DFT results

crystal; space group; method; result
Fr2NaYbAt6; Fm-3m, No. 225; r²SCAN+rVV10; "zz component of the Fr electric-field-gradient tensor in its principal axis system -0.03 ×10²¹ V/m²; zz component of the Na electric-field-gradient tensor in its principal axis system 0.09 ×10²¹ V/m²; asymmetry parameter of the electric field gradient at Na 0.00; Na quadrupolar coupling magnitude 0.223 MHz; highest nuclear quadrupole resonance frequency of sodium 0.111 MHz; zz component of the At electric-field-gradient tensor in its principal axis system 31.8 ×10²¹ V/m²"
La4As3Se; I4/mmm; r²SCAN+rVV10; "11 component of the elastic stiffness tensor in Voigt notation 175 GPa; 12 component of the elastic stiffness tensor in Voigt notation 23.0 GPa; 13 component of the elastic stiffness tensor in Voigt notation 23.1 GPa; 33 component of the elastic stiffness tensor in Voigt notation 175 GPa; 44 component of the elastic stiffness tensor in Voigt notation 30.2 GPa; 66 component of the elastic stiffness tensor in Voigt notation 30.5 GPa"